DFT results

With r²SCAN, we obtain for Pd2AgSn8 in C2/m an average Bader volume per Pd atom of 20.6 Å³, an average Bader volume per Ag atom of 23.3 Å³ and an average Bader volume per Sn atom of 25.5 Å³.
With r2SCAN+rVV10, we obtain for K4SnS4 in P42/nmc an average Bader volume per K atom of 22.7 Å³, an average Bader volume per Sn atom of 17.1 Å³ and an average Bader volume per S atom of 41.0 Å³.
With r²SCAN, we obtain for Fe3Gd2Si5 in P4/mnc an average Bader volume per Gd atom of 16.0 Å³, an average Bader volume per Fe atom of 12.8 Å³ and an average Bader volume per Si atom of 15.6 Å³.
Calculations on Sn3CoTi5 in P6_3/mcm with r²SCAN yield an average Bader volume per Ti atom of 12.0 Å³, an average Bader volume per Co atom of 17.6 Å³ and an average Bader volume per Sn atom of 27.2 Å³.
Calculations on ordered Sr3In0.5Al0.5 in I4/mmm with r²SCAN yield an average Bader volume per Sr atom of 39.3 Å³, an average Bader volume per In atom of 59.1 Å³ and an average Bader volume per Al atom of 57.0 Å³.
With r2SCAN+U+rVV10, we obtain for MnYCsCl6 in P312 an average Bader volume per Cs atom of 39.1 Å³, an average Bader volume per Y atom of 13.9 Å³, an average Bader volume per Mn atom of 11.4 Å³ and an average Bader volume per Cl atom of 33.9 Å³.
With r²SCAN, we obtain for Ag13Pd2 in P-1 an average Bader volume per Pd atom of 17.4 Å³ and an average Bader volume per Ag atom of 16.8 Å³.
Calculations on Ta2La2SrN6 in I4/mmm with r²SCAN yield an average Bader volume per Sr atom of 16.4 Å³, an average Bader volume per La atom of 19.5 Å³, an average Bader volume per Ta atom of 11.5 Å³ and an average Bader volume per N atom of 15.2 Å³.
Calculations on NpBi2Na3S6 in C2/m with r²SCAN yield an average Bader volume per Na atom of 9.5 Å³, an average Bader volume per Bi atom of 21.8 Å³, an average Bader volume per Np atom of 21.1 Å³ and an average Bader volume per S atom of 32.4 Å³.
With r²SCAN, we obtain for SrAgF6 in P-1 an average Bader volume per Ag atom of 11.0 Å³, an average Bader volume per Sr atom of 16.5 Å³ and an average Bader volume per F atom of 12.8 Å³.
Calculations on ScAuGa5 in P4/mmm with r²SCAN yield an average Bader volume per Sc atom of 11.5 Å³, an average Bader volume per Au atom of 23.3 Å³ and an average Bader volume per Ga atom of 18.3 Å³.
With r²SCAN, we obtain for Pt4B in I41/amd an average Bader volume per Pt atom of 16.6 Å³ and an average Bader volume per B atom of 4.8 Å³.
With r²SCAN, we obtain for PtNi6Co5 in Cmmm an average Bader volume per Co atom of 10.4 Å³, an average Bader volume per Ni atom of 10.7 Å³ and an average Bader volume per Pt atom of 16.6 Å³.
With r²SCAN, we obtain for Sc11Co4Al9 in Cmmm an average Bader volume per Sc atom of 11.9 Å³, an average Bader volume per Co atom of 21.1 Å³ and an average Bader volume per Al atom of 23.8 Å³.
With r2SCAN+rVV10, we obtain for ordered Ba0.5Sr0.5As3 in Cm an average Bader volume per Ba atom of 26.3 Å³, an average Bader volume per Sr atom of 20.3 Å³ and an average Bader volume per As atom of 27.3 Å³.
With r2SCAN+rVV10, we obtain for RbFr2H3 in I4/mmm an average Bader volume per Fr atom of 45.6 Å³, an average Bader volume per Rb atom of 33.2 Å³ and an average Bader volume per H atom of 19.9 Å³.
Calculations on Ba3O5C in I4/mcm with r²SCAN yield an average Bader volume per Ba atom of 22.6 Å³, an average Bader volume per C atom of 2.6 Å³ and an average Bader volume per O atom of 13.7 Å³.
Calculations on Cu5Si in Cmmm with r²SCAN yield an average Bader volume per Cu atom of 11.3 Å³ and an average Bader volume per Si atom of 13.0 Å³.
Calculations on Pt2Pd7Ca2Sr in R-3m with r²SCAN yield an average Bader volume per Sr atom of 17.3 Å³, an average Bader volume per Ca atom of 13.6 Å³, an average Bader volume per Pd atom of 19.9 Å³ and an average Bader volume per Pt atom of 20.1 Å³.
Calculations on NbNd2KO6 in C2/m with r²SCAN yield an average Bader volume per K atom of 17.7 Å³, an average Bader volume per Nd atom of 16.6 Å³, an average Bader volume per Nb atom of 10.4 Å³ and an average Bader volume per O atom of 15.0 Å³.
Calculations on CeKRbBr6 in P-31c with r2SCAN+rVV10 yield an average Bader volume per Rb atom of 29.5 Å³, an average Bader volume per K atom of 22.4 Å³, an average Bader volume per Ce atom of 18.7 Å³ and an average Bader volume per Br atom of 44.5 Å³.
With r²SCAN, we obtain for Cu5Ca in R32 an average Bader volume per Ca atom of 11.4 Å³ and an average Bader volume per Cu atom of 14.7 Å³.
Calculations on GaPd12Y3 in P4/mmm with r²SCAN yield an average Bader volume per Y atom of 13.2 Å³, an average Bader volume per Pd atom of 17.8 Å³ and an average Bader volume per Ga atom of 12.2 Å³.
Calculations on CaLa2Bi3 in Immm with r2SCAN+rVV10 yield an average Bader volume per Ca atom of 16.0 Å³, an average Bader volume per La atom of 25.1 Å³ and an average Bader volume per Bi atom of 49.4 Å³.